Computed values

Cl diffusion along the coincidence interface of Rh(111) with TiN(001), commensurate 16:11 interface supercell, rotated 4.3°, TiN strained 2.4%/-0.8% by DFT (PBEsol) (remark: the same calculation in r2SCAN missed its lab check; an idealized interface) → migration energy of the Cl–vacancy pair on Rh sites along [-101] 2.19 eV, migration energy of the Cl–vacancy pair on Rh sites along [1-21] 2.19 eV
Cl diffusion along the Rh(111)/Al-terminated α-Al2O3(0001) coincidence interface, commensurate 3:1 interface supercell, rotated 30°, Al2O3 strained -2.2%/-2.2% by RPBE (remark: the same calculation in r2SCAN missed its lab check; an idealized interface; the cell's two interfaces act on each other across the thin layer) → migration energy of the Cl–vacancy pair on Rh sites along [-101] 2.01 eV, migration energy of the Cl–vacancy pair on Rh sites along [1-21] 2.01 eV